Cu4IBr2Cl (#121)
functional: DFT-r2SCAN
energy spacing of the two uppermost valence bands: 0.00 eV

Tl3La2BiS6 (#12)
functional: r2SCAN+rVV10
energy spacing of the two uppermost valence bands: 0.78 eV

LiCa2YSe4 (#10)
functional: DFT-r2SCAN
energy spacing of the two uppermost valence bands: 0.00 eV

KAgCl2 (potassium dichloroargentate(I)) (#63)
functional: r2SCAN+rVV10
energy spacing of the two uppermost valence bands: 0.13 eV

MgCl2·10H2O (C2/m)
functional: r2SCAN+rVV10
energy spacing of the two uppermost valence bands: 0.02 eV

BaSrMgBi2 (#36)
functional: r2SCAN+rVV10
energy spacing of the two uppermost valence bands: 0.13 eV

RbLuS2 (R-3m)
functional: r2SCAN+rVV10
energy spacing of the two uppermost valence bands: 0.00 eV

Cs4Na2BiAs (P-6m2)
functional: r2SCAN+rVV10
energy spacing of the two uppermost valence bands: 0.00 eV